Calculated properties

When the reaction Hf(N(CH3)2)4(g) + 2 SiH4(g) → HfSi2(s) + 4 CH3NCH2(g) + 6 H2(g) is calculated with rev-vdW-DF2 (remark: this method missed its lab check, putting depositions too far uphill), the ZPE-uncorrected reaction energy (electronic energies only) is 4.57 eV, the ΔG at 200 °C with each gas at 1 bar is -0.47 eV, the ΔG at 300 °C with each gas at 1 bar is -1.35 eV and the ΔG at 400 °C with each gas at 1 bar is -2.25 eV.

When the intermediate in the aqueous cleavage of the Sn-O bond of Sn(OH)3-OZn(OH)(H2O)2 (a cluster model of an oxide of In, Ga, Zn or Sn, such as IGZO or ITO) by HF (3 further explicit waters, etchant at 1 mol/L, a path on which the metal first binds the new group; at this point: with the bond whole and a new group other than water on the metal) is calculated with B3LYP-D4/C-PCM, the length of the Sn–O bond to the leaving group is 2.124 angstrom, the Sn–F bond distance (new bond) is 2.047 angstrom and the entering group–reaction centre–leaving group bond angle is 87 °.

When the reaction OH(surface) + HCl(g) → Cl(surface) + H2O(g) on hydroxylated MgO(111) surface (13.1 bridging OH per nm²) after substitution of 9.8 OH per nm² with Cl (periodic surface cell, 0.92 nm² in area) is calculated with r2SCAN+rVV10 (remark: not checked against measurements; a rebuilt layer, which a real surface needn't reach), the ΔE_r averaged over coverage from 0 to this value is 0.34 eV and the mean energy of reaction for raising the coverage from 6.6 per nm² to this value is 0.67 eV.

We ran a mean-field microkinetic model on r2SCAN+rVV10//rev-vdW-DF2 (worse than guessing on published processes) on thermal ALD of NiSi on Ni/Si-terminated NiSi(010) (axes b < a < c) from Ni(CO)4, then SiHCl3, then H2 (doses: 10 Pa for 2 s then 100 Pa for 10 s then 100 Pa for 10 s, with 5 s purges) (remark: this model missed its lab check; growth from the precursor alone may be false; the model has no sink for the precursor's carbon, so any that stays limits growth; saturation is unsure, as dense layers rebuild the surface; unlimited, CVD-like growth from an endless supply of gas, off the film's composition, with solid C favoured; not yet steady) and found that its net Ni gain per ALD cycle at a substrate temperature of 300 °C is 1900 atoms/nm² and its net Si gain per ALD cycle at a substrate temperature of 300 °C is 0.56 atoms/nm².

When the reaction N-H* + Ni(acac)2 → N-Ni(acac)* + Hacac (first ligand exchange) on β-phase Si3N4(0001) with surface group densities of 6.0 nm⁻² (NH2) and 6.0 nm⁻² (NH) (slab model with a 1.50 nm² lateral cell) is calculated with transition-state theory on rev-vdW-DF2//r2SCAN+rVV10 (remark: r2SCAN+rVV10 missed its lab check on barriers; a spin crossing wasn't calculated; the products lie above the transition state), the base-10 logarithm of the rate constant (s⁻¹) at 100 °C, with the adsorbed state as the initial state is -9.5, the base-10 logarithm of the rate constant (s⁻¹) at 200 °C, with the adsorbed state as the initial state is -4.8, the base-10 logarithm of the rate constant (s⁻¹) at 300 °C, with the adsorbed state as the initial state is -1.7 and the base-10 logarithm of the rate constant (s⁻¹) at 400 °C, with the adsorbed state as the initial state is 0.5.

When iridium replacing aluminum in Al7BN8 (space group Cm) (ordered alloy, 4b site with 4 N nearest neighbors at an average distance of 1.90 Å, chemical potentials set to those of the pure elements) is calculated with rev-vdW-DF2 with HSE06 band edges (remark: not checked against measurements), the formation energy for E_F in the middle of the band gap is 6.96 eV and the energetically most favorable charge state, Fermi level halfway between VBM and CBM is 0.00 e.

When zinc replacing gallium neighboring hafnium replacing gallium in monoclinic Ga2O3 (energetically preferred configuration in each charge state) is calculated with r2SCAN meta-GGA (remark: not checked against measurements), the V_rel (q = 0) is 11.3 Å3, the dE_f/dε for biaxial strain in the (001) plane, tension positive, q = 0 is -170 meV/% and the strain derivative of the defect formation energy under uniaxial tension along [100], charge state 0 is -39 meV/%.

When a shorted capacitor of polar (Pca21) Hf0.5Zr0.5O2 (111) between Rh(111) electrodes (6 cation planes thick, ordered alloy, fcc Rh strained to fit the film, abrupt single-domain model, polarization counted from cubic fluorite, with 1 O removed for each outermost cation at its top interface, polarized away from the top interface) is calculated with PBEsol on r2SCAN+rVV10 geometries (remark: the same calculation in HSE06 missed its lab check), the electron Schottky barrier height with polarization pointing away from the interface is 1.42 eV, the electron barrier Φ_e at the interface with positive bound polarization charge is 1.81 eV, the hole injection barrier at the electrode from which the polarization points away is 2.60 eV and the depth of the valence-band maximum below the electrode Fermi level (P toward the interface) is 2.20 eV.